First-principles data

Calculations on the (11-20) surface of Sr2NiCu3Si2 (space group P3m1) (8.1 Å film) with r²SCAN+rVV10 yield a computed bandgap energy of 0.00 eV.